First-principles data

compound  space group  functional  total magnetic moment per atom [μB per atom]
Co3Mn2VAs3  Pmmn  r²SCAN  0.00
CdHfF6  Fm-3m  r2SCAN+U  0.00
InHgPd2  P4/mmm  r²SCAN  0.00
Sn3Ru7Ti5  P3m1  r²SCAN  0.00